Calculated properties

Sn2PtS3Se3 (P3m1), +1.6% biaxial strain in the (0001) plane; MACE-MPA-0+D3(BJ) (machine-learned potential); energy difference ΔE with respect to the unstrained lattice 5.429 meV/atom; mean in-plane stress σ_∥ (positive = tensile) 2.332 GPa
C₁₆H₂₂O₈ (P1̄); rVV10; harmonic average of the effective mass of holes over crystal directions 2.742 m_0
LuNi₂Ge₂ (I4/mmm); mBEEF; ΔH_f -0.70 eV atom⁻¹
gahnite (zinc aluminate); PBEsol; m_e* 0.34 m_0
In₂BSbAs₂ (Imm2); mBEEF; electronic density of states near the Fermi level (within about 0.2 eV) 0.096 states/eV per atom
Mn₂Al₃Ga₃ (C222), +2.4% biaxial (001) strain at constant perpendicular cell length; r2SCAN; calculated band-gap energy 0.00 eV
TiHfCr (Imma); MACE-MPA-0 (machine-learned potential); ΔH_f 0.02 eV atom⁻¹
Zr₄GaB (P4/mcc), pressure: 10 GPa; r2SCAN; (V − V_0)/V_0 -7.021 %
Mg₂ZrMnN₄ (P2/m); AM05 (remark: doubtful: it includes the strain energy of another functional's geometry); ΔH_f -1.10 eV atom⁻¹
Hg3ZnS2Se2 (Cmm2), -3% uniaxial strain along [100]; r2SCAN; unit cell dimension a 8.090 Å; b-axis lattice constant 8.419 Å; unit-cell parameter c 6.044 Å; density 7.175 g cm⁻³; mean nearest-neighbor separation 2.461 Å; shortest Zn nearest-neighbour distance 2.331 Å
Sc2AgGa2 (P4/mbm); SevenNet-l3i5 (machine-learned potential); volume 19.3 Å³/atom
SrCaMgPAs (Cmc21), +1.2% biaxial strain in the (100) plane; PBEsol; volume 25.8 Å³/atom
Ba₆MgLi (I4/mmm); r2SCAN; density 3.229 g cm⁻³; mean nearest-neighbor separation 3.939 Å; unit cell dimension a 6.268 Å; unit-cell parameter c 22.39 Å; average nearest-neighbor distance at the 8-coordinate Li site 3.775 Å
rubidium lithium molybdate (RbLiMoO₄) (P6₃); r2SCAN (remark: doubtful: the cell is unstable against strain in DFT); G_VRH 11.95 GPa; E_VRH 31.32 GPa; C11 40.44 GPa; C12 19.10 GPa; C13 17.94 GPa; C33 60.23 GPa
MgMn₂SnO₆ (R3); PBEsol; largest local spin magnetic moment μ_spin 3.885 μB
CaPt2Al (P4/mmm); rSCAN; electronic density of states near the Fermi level (within about 0.2 eV) 0.376 states/eV per atom
carbon dioxide (CO₂) (Pbcn), pressure: 3 GPa; rVV10 (remark: doubtful); harmonic average of the effective mass of holes over crystal directions 2.286 m_0
MgZnGaAl₂ (I4mm); PET-OMAD-S (machine-learned potential) (remark: without LO-TO splitting); ω_max(Γ) 309 cm^-1
Na₃GaI₄ (I4/mmm); AM05; calculated min. direct gap 2.150 eV
Si₄Ge₃Sn (Pmm2), +4.5% biaxial (010) strain at constant perpendicular cell length; PBEsol; calculated band-gap energy 0.00 eV
Au₉CuAg₂ (Cmmm); PBEsol; volume 16.5 Å³/atom
CsRbMnCl4Br2 (I-4m2); PBEsol; largest local spin magnetic moment μ_spin 2.837 μB
full-Heusler Cu₂MnSn, collinear uudd ordering; r2SCAN (remark: doubtful); energy relative to the ferromagnetically initialized state 95.85 meV per Mn atom
YZnSb (P63/mmc); r2SCAN+SOC; electronic density of states near the Fermi level (within about 0.4 eV) 0.529 states/eV per atom
CsKIn₂O₂ (Cm); optB88-vdW; harmonic average of the effective mass of holes over crystal directions 1.392 m_0
ScAu2O4 (I41/a); HSE06; calculated band-gap energy 0.00 eV
Fe₂Pd₉Bi (I4/mmm), I4/mmm ordering, 56% unlike pairs; r2SCAN; calculated band-gap energy 0.00 eV
ZnZrO3 (R3c), on the lattice of ZnTiO3; PBEsol; G_VRH 54.98 GPa; E_VRH 154.5 GPa; C11 400.4 GPa; C12 298.8 GPa; C13 229.4 GPa
HgZn₇S₇Se (P3m1); B3PW91; reflectivity R(λ = 589 nm) 17.21 %; refractive index n (λ = 589 nm) 2.416; optical extinction coefficient at a wavelength of 589 nm 0.073; refractive index n (λ = 193 nm) 2.845; optical extinction coefficient at a wavelength of 193 nm 1.204
In₃GaPSb₃ (Pm); PET-MAD-S 1.6 (machine-learned potential); ΔH_f -0.24 eV atom⁻¹
selenium trioxide (SeO₃) (Cmcm), pressure: 4 GPa; HSE06+D3; m_e* 0.57 m_0
ZrMo2Mn (F-43m); PET-OMat-S (machine-learned potential) (remark: without LO-TO splitting); ω_max(Γ) 235 cm^-1